Simulation summary

compound & space group & theory & lowest optical-branch frequency at the BZ center (negative for an imaginary mode) [cm⁻¹] \\
\hline
Cu$_{2}$ZnZrSSe$_{3}$ & P1, no. 1 & PET-MAD-S 1.6 (machine-learned potential) & 51.87 \\